First-principles data

Within PBEsol, a (100)-oriented surface of BZrN2Cl (I-4m2) (7.8 Å film) is found to have an ionization potential of 6.42 eV. Within PBEsol, a (001)-oriented surface of CdAs2 (P4_12_12) (15.5 Å film) is found to have an ionization potential of 4.65 eV. Within r2SCAN+rVV10, the (010) surface of Mn2HfWO8 (Cmmm) (7.0 Å film) (remark: not the ground state) is found to have an ionization potential of 6.69 eV. Within PBEsol, a (11-20)-oriented surface of NaAgCdSe2 (P3m1) (6.5 Å film) is found to have an ionization potential of 4.88 eV. Within HSE06, the (100) surface of K3F2Br (Immm) (8.5 Å film) is found to have an ionization potential of 5.86 eV. A (11-20)-oriented surface of RbNaHgF6 (P312) (8.8 Å film) was studied in r2SCAN+SOC, where its ionization potential equals 7.86 eV. Within r2SCAN, a slab cut parallel to the (100) plane of AgNiO2 (about 10 Å thick (on the ordered crystal's own axes), with S for the outermost O) (remark: doubtful) is found to have an ionization potential of 5.28 eV. Within PBEsol, a (110)-oriented surface of BaTiO3 (C2/c) (15.1 Å film) is found to have an ionization potential of 5.51 eV. A slab cut parallel to the (11-20) plane of CdInPSe (about 8 Å thick (on the ordered crystal's own axes), with Sb for the outermost P) was studied in TASK, where its ionization potential equals 5.29 eV. Within HSE06+D3, a 2D sheet of AlPSiS (P3m1) (3 layers) (remark: doubtful) is found to have an ionization potential of 6.75 eV. Within HLE16, a 2D sheet of Hf3SnS8 (P2/m) (2 layers) is found to have an ionization potential of 8.25 eV. A 2D sheet of W2Mo3S5Se5 (Cm) (1 layer) was studied in r2SCAN+rVV10 (remark: doubtful), where its ionization potential equals 5.83 eV. A (100)-oriented surface of Sn4GeTe5 (I4) (14.7 Å film) was studied in HSE12, where its ionization potential equals 4.53 eV. A (100)-oriented surface of Cd2HgSe2Te (Imm2) (11.0 Å film) was studied in MS2, where its ionization potential equals 5.31 eV. A 2D sheet of PtS2 (R-3m) (2 layers) was studied in HSEsol, where its ionization potential equals 6.56 eV. A (11-20)-oriented surface of MgCd4Se2Te3 (R3m) (6.7 Å film) was studied in LDA, where its ionization potential equals 5.54 eV.